At the r2SCAN+rVV10 level, SiH3(NMe2) adsorbed on Ru(0001), with a full layer of H in fcc hollows (coverage 0.99 per nm², intact) shows a shortest Si_ads–Ru_surf bond distance of 2.37 Å, a shortest H_ads–Ru_surf bond distance of 1.66 Å, a largest Si-H bond length change, adsorbed minus free molecule of 0.245 Å, a largest Si-N bond length change, adsorbed minus free molecule of 0.045 Å and a largest C-N bond length change, adsorbed minus free molecule of 0.014 Å.